Computed values

| formula | space group | system | theory | result | expt. |
|---|---|---|---|---|---|
| Lu8O8STe3 | P4/mmm | - | PBEsol | unit cell dimension a 3.766 Å; c lattice constant 23.76 Å; volumetric mass density 9.573 g cm⁻³; avg. NN distance rNN 2.381 Å | - |
| hcp Ru | P63/mmc | - | PBEsol | unit cell dimension a 2.690 Å; c lattice constant 4.251 Å; volumetric mass density 12.60 g cm⁻³; avg. NN distance rNN 2.632 Å; shortest Ru–neighbor distance in the first coordination shell 2.632 Å; longest Ru bond length in the first coordination shell 2.690 Å | a = 2.706 Å (hexagonal, 293 K), density 12.2 g/cm³ (at STP) |
| CrSe2 | P-3m1 | +2% uniaxial strain along [11-20] | rVV10 | unit cell dimension a 3.561 Å; c lattice constant 5.678 Å; volumetric mass density 5.526 g cm⁻³; avg. NN distance rNN 2.510 Å; shortest Se–neighbor distance in the first coordination shell 2.510 Å; longest Se bond length in the first coordination shell 2.524 Å | unstrained CrSe2 (octahedral coordination, P-3m1): a = 3.399, c = 5.915 Å |
| CaFe3Cr4O12 | Im-3 | - | PBE+U | unit cell dimension a 7.474 Å | - |
| Ti2AuCuSi4 | P-4m2 | - | PBEsol | unit cell dimension a 3.620 Å; c lattice constant 8.654 Å; volumetric mass density 6.860 g cm⁻³; avg. NN distance rNN 2.570 Å; shortest Cu–neighbor distance in the first coordination shell 2.546 Å; longest Cu bond length in the first coordination shell 2.560 Å | - |
| TiSiC2 | Cm | (001) biaxial strain, ε = +2.4% | PBE | unit cell dimension a 37.75 Å; unit-cell parameter b 3.286 Å; c lattice constant 5.510 Å; volumetric mass density 3.404 g cm⁻³; avg. NN distance rNN 1.948 Å; shortest C–neighbor distance in the first coordination shell 1.888 Å | - |
| AlBiFe2O6 | R3 | ε_[0001] = +1.5%, uniaxial | PBEsol | unit cell dimension a 5.178 Å; c lattice constant 14.06 Å; volumetric mass density 6.767 g cm⁻³; avg. NN distance rNN 1.965 Å; shortest O–neighbor distance in the first coordination shell 1.912 Å; longest O bond length in the first coordination shell 2.118 Å | - |
| ZnAuAlO4 | R3m | external pressure of 16 GPa | PBEsol | unit cell dimension a 3.243 Å; c lattice constant 24.26 Å; volumetric mass density 7.967 g cm⁻³; avg. NN distance rNN 1.904 Å; shortest O–neighbor distance in the first coordination shell 1.836 Å; longest O bond length in the first coordination shell 2.095 Å | - |
| WTiO4 | Cmmm | ε_[010] = +3%, uniaxial | PBEsol | unit cell dimension a 6.641 Å; unit-cell parameter b 7.064 Å; c lattice constant 2.804 Å; volumetric mass density 7.466 g cm⁻³; avg. NN distance rNN 1.981 Å; shortest Ti–neighbor distance in the first coordination shell 1.955 Å | - |
| HgGa2S4 | I-4 | external pressure of 2 GPa | PBEsol | unit cell dimension a 5.437 Å; c lattice constant 10.19 Å; volumetric mass density 5.164 g cm⁻³; avg. NN distance rNN 2.325 Å; average Ga-site bond length (4 nearest neighbors) 2.296 Å | HgGa2S4 (chalcopyrite type, I-4) at ambient pressure: density 4.95 g/cm³; HgGa2S4 (tetragonal, I-4) at ambient pressure: a = 5.507, c = 10.23 Å |
| CaMn4O8 | R-3m | (0001) biaxial strain, ε = -1% | PBEsol | unit cell dimension a 5.554 Å; c lattice constant 16.77 Å; volumetric mass density 4.311 g cm⁻³; avg. NN distance rNN 1.939 Å; shortest O–neighbor distance in the first coordination shell 1.890 Å; longest O bond length in the first coordination shell 1.926 Å | - |
| HfMoAs4 | Cm | - | PBEsol | unit cell dimension a 9.336 Å; unit-cell parameter b 3.356 Å; c lattice constant 7.841 Å; volumetric mass density 8.876 g cm⁻³; avg. NN distance rNN 2.596 Å; conventional unit-cell parameter β 119.0 degrees | - |